Computed values

At the a search for other structures (r2SCAN, from learned potentials' guesses) level, In4Au3La in #123 shows a relative energy of the lowest competing CSP structure (this crystal = 0) of 16 meV/atom.